Simulation summary

Task: estimate the r2SCAN+rVV10 result for ClF₃ on NH-terminated TiN(111), with 1 ML NH in the next-layer N sites (coverage 1.08 per nm², reacted: split into F2Cl (on Ti) and F (on Ti), 1 Cl-F bond opened) (remark: not checked against measurements; an idealized termination).
Answer: reactive adsorption energy from the gas (negative if exothermic) -6.10 eV

Task: estimate the r2SCAN+rVV10 result for adsorbed NF₃ on a bare α-Al₂O₃ (0001) surface (coverage 0.73 per nm², reacted: split into NO (with O from the surface, unbound) and 3 × F (on Al), 3 F-N bonds opened) (remark: not checked against measurements; other products may be lower).
Answer: reactive adsorption energy from the gas (negative if exothermic) -6.69 eV

Q: What does r2SCAN+rVV10 give for MoO₂Cl₂ adsorbate on dimerized Si₀.₅Ge₀.₅(100), 2×1 reconstruction, every dimer atom carrying exactly one Cl (coverage 0.82 per nm², reacted: MoO2Cl3 (with Cl from the surface, on Si)) (remark: not checked against measurements; one random arrangement of the alloy; other products may be lower)?
A: The reactive adsorption energy from the gas (negative if exothermic) is -0.65 eV.

Task: estimate the rev-vdW-DF2//r2SCAN+rVV10 result for the SiBr₄/Si(100) adsorption system, bare p(2×2) substrate with buckled dimers (coverage 0.85 per nm², reacted: split into SiBr3 (on Si) and Br (on Si), 1 Br-Si bond opened) (remark: the same calculation in r2SCAN+rVV10 missed its lab check; other products may be lower).
Answer: reactive adsorption energy from the gas (negative if exothermic) -2.73 eV

Q: What does HSE06-D3//r2SCAN+rVV10 give for B₂H₆ adsorbate on a bare m-HfO₂(1̄11) slab (coverage 0.76 per nm², reacted: 1 of its B on 1 O, 3 of its H on 1 Hf, 1 of its B on 1 Hf, rearranged, and in the adsorbate 1 B-H bond opened) (remark: not checked against measurements; other products may be lower)?
A: The reactive adsorption energy from the gas (negative if exothermic) is -1.92 eV.

Task: estimate the RPBE-D3//r2SCAN+rVV10 result for trisilylamine adsorbed on hydroxylated wurtzite ZnO(10-10), with 3.0 terminal OH, 3.0 bridging OH and 3.0 H2O per nm² (coverage 0.75 per nm², reacted: split into Si3NOH9 (with OH from the surface, unbound) and H (on Zn), 1 Si-H bond opened) (remark: not checked against measurements; other products may be lower).
Answer: reactive adsorption energy from the gas (negative if exothermic) -0.85 eV

Q: What does r2SCAN+rVV10 give for the NH/Ge(100) adsorption system, bare p(2×2) substrate with buckled dimers (coverage 0.78 per nm², reacted: its N on 2 Ge, inserted into a surface bond, and in the surface 1 Ge-Ge bond opened) (remark: this method missed its lab check; other products may be lower)?
A: The reactive adsorption energy from the gas (negative if exothermic) is -3.89 eV.

Q: What does ωB97M-V//r2SCAN+rVV10 give for BCl₃ adsorption on GaN(0001) covered by OH on 0.75 and H₂O on 0.25 of the top Ga atoms (coverage 0.95 per nm², reacted: split into BOHCl2 (with OH from the surface, unbound) and Cl (on Ga), 1 B-Cl bond opened) (remark: not checked against measurements; the slab has an unscreened polarization field; the surface is metastable, as it has a lower form; other products may be lower)?
A: The reactive adsorption energy from the gas (negative if exothermic) is -1.91 eV.

Q: What does vdW-DF2 give for H2Se adsorbed on bare Ru(0001) (coverage 0.99 per nm², reacted: split into Se (on Ru) and 2 × H (on Ru), 2 Se-H bonds opened) (remark: the same calculation in r2SCAN+rVV10 missed its lab check; other products may be lower)?
A: The reactive adsorption energy from the gas (negative if exothermic) is -3.11 eV.

Task: estimate the r2SCAN+rVV10 result for CO₂ adsorbed on the amorphous InGaZnO₄ surface carrying 6.9 OH per square nanometre (coverage 0.86 per nm², reacted: CHO3 (with OH from the surface, on In and Zn)) (remark: not checked against measurements; one small patch, and a learned potential made the glass; the surface is metastable, as it has a lower form; other products may be lower).
Answer: reactive adsorption energy from the gas (negative if exothermic) -1.06 eV

Q: What does RPBE-D3//r2SCAN+rVV10 give for GaEt3 adsorbed on hydroxylated rutile SnO2(110), with 4.7 terminal OH and 4.7 bridging OH per nm² (coverage 0.78 per nm², reacted: split into GaC4H10 (on O) and C2H5 (on O), 1 Ga-C bond opened) (remark: not checked against measurements; electrons probably enter the slab's conduction band, so it's sensitive to the cell and method; depends on the slab's thickness; other products may be lower)?
A: The reactive adsorption energy from the gas (negative if exothermic) is -1.67 eV.

Task: estimate the rev-vdW-DF2 result for BH₃ on unpassivated, bare Ir(111) (coverage 0.98 per nm², reacted: split into BH (on Ir) and 2 × H (on Ir), 2 B-H bonds opened) (remark: the same calculation in r2SCAN+rVV10 missed its lab check; counts from the monomer, though the vapour can be largely dimers; other products may be lower).
Answer: reactive adsorption energy from the gas (negative if exothermic) -3.04 eV

Task: estimate the HSE06-D3//r2SCAN+rVV10 result for acetic acid adsorbed on bare bixbyite Y2O3(111) (coverage 0.52 per nm², reacted: split into C2H3O2 (on Y) and H (on O), 1 O-H bond opened) (remark: other products may be lower).
Answer: reactive adsorption energy from the gas (negative if exothermic) -3.46 eV

Task: estimate the RPBE-D3//r2SCAN+rVV10 result for H2O adsorbed on bare β-Si3N4(0001) (coverage 0.67 per nm², reacted: split into OH (on Si) and H (on N), 1 O-H bond opened) (remark: not checked against measurements; the surface is metastable, as it has a lower form; other products may be lower).
Answer: reactive adsorption energy from the gas (negative if exothermic) -3.62 eV

Q: What does ωB97M-V//r2SCAN+rVV10 give for AlCl₃ on dehydrated amorphous SiO₂ with strained, exposed Si and 1.4 free OH/nm² (coverage 0.69 per nm², reacted: split into AlCl2 (on O) and Cl (on Si), 1 Al-Cl bond opened) (remark: the same calculation in r2SCAN+rVV10 missed its lab check; one small patch, and a learned potential made the glass; counts from the monomer, though the vapour can be largely dimers; the surface is metastable, as it has a lower form; other products may be lower)?
A: The reactive adsorption energy from the gas (negative if exothermic) is -2.97 eV.

Q: What does r2SCAN+rVV10 give for WCl₆ on unpassivated, bare Mo(110) (coverage 0.89 per nm², reacted: split into WCl2 (on Mo) and 4 × Cl (on Mo), 4 W-Cl bonds opened) (remark: this method missed its lab check; other products may be lower)?
A: The reactive adsorption energy from the gas (negative if exothermic) is -10.02 eV.

Task: estimate the rev-vdW-DF2//r2SCAN+rVV10 result for ClF₃ adsorbate on a bare m-ZrO₂(1̄11) slab (coverage 0.75 per nm², reacted: split into FCl (on O and Zr) and 2 × F (on Zr), 2 Cl-F bonds opened) (remark: not checked against measurements; other products may be lower).
Answer: reactive adsorption energy from the gas (negative if exothermic) -3.80 eV

Task: estimate the RPBE-D3//r2SCAN+rVV10 result for HF adsorbed on AlN(10-10), with one NH2 on each top Al and one H on each top N (coverage 1.08 per nm², reacted: split into F (unbound) and H (on N), 1 F-H bond opened) (remark: not checked against measurements).
Answer: reactive adsorption energy from the gas (negative if exothermic) -1.02 eV

Q: What does HSE06-D3//r2SCAN+rVV10 give for CF₂ on clean anatase TiO₂(101) (coverage 0.86 per nm², reacted: split into CF (on O and Ti) and F (on Ti), 1 C-F bond opened) (remark: not checked against measurements; other products may be lower)?
A: The reactive adsorption energy from the gas (negative if exothermic) is -2.33 eV.

Q: What does rev-vdW-DF2 give for HCl on unpassivated, bare Cu(100) (coverage 0.99 per nm², reacted: split into Cl (on Cu) and H (on Cu), 1 Cl-H bond opened) (remark: the same calculation in r2SCAN+rVV10 missed its lab check; other products may be lower)?
A: The reactive adsorption energy from the gas (negative if exothermic) is -1.42 eV.

Task: estimate the r2SCAN+rVV10 result for WF₆ on unpassivated, bare Al(111) (coverage 0.91 per nm², reacted: split into WF5 (on Al) and F (on Al), 1 W-F bond opened) (remark: this method missed its lab check; other products may be lower).
Answer: reactive adsorption energy from the gas (negative if exothermic) -1.57 eV

Q: What does rev-vdW-DF2//r2SCAN+rVV10 give for SiMe3Cl adsorbed on hydroxylated bixbyite In2O3(111), with 3.4 bridging OH per nm² (coverage 0.56 per nm², reacted: split into SiC3H9 (on O) and Cl (on In), 1 Si-Cl bond opened) (remark: not checked against measurements; other products may be lower)?
A: The reactive adsorption energy from the gas (negative if exothermic) is -1.55 eV.

Q: What does HSE06-D3//r2SCAN+rVV10 give for SiHMe3 adsorbed on fluorinated β-Ga2O3(010), with 2.9 terminal F and 8.7 bridging F per nm² (coverage 0.73 per nm², reacted: split into SiC3H9 (on F) and H (on Ga), 1 Si-H bond opened) (remark: not checked against measurements; the surface is metastable, as it has a lower form; other products may be lower)?
A: The reactive adsorption energy from the gas (negative if exothermic) is -1.93 eV.

Q: What does HSE06-D3//r2SCAN+rVV10 give for Me3In on the clean (110) face of InP (coverage 0.68 per nm², reacted: split into InC2H6 (on In and P) and CH3 (on P), 1 In-C bond opened) (remark: the same calculation in r2SCAN+rVV10 missed its lab check; other products may be lower)?
A: The reactive adsorption energy from the gas (negative if exothermic) is -2.11 eV.